Simulation summary

crystal, space group, system, method, conduction band minimum below the vacuum level [eV]
ordered InP0.5As0.5(11-20) slab, "R3m, No. 160", 8.6 Å film, GGA-PBE, 4.1